At the PBEsol level, the (11-20) surface plane of SnGeSTe (#160) (film thickness 6.2 Å) shows an ionization potential of 4.51 eV.
According to revPBE+D3(BJ), the (100) surface plane of theta-Al2O3 (#12) (film thickness 17.2 Å) has an ionization potential of 6.86 eV.
According to LDA, the (110) surface plane of cubic InN (film thickness 7.1 Å) has an ionization potential of 5.65 eV.
At the PBE+D3(BJ) level, a two-dimensional structure of SnPt2S6 (#162) (1 monolayer) shows an ionization potential of 6.41 eV.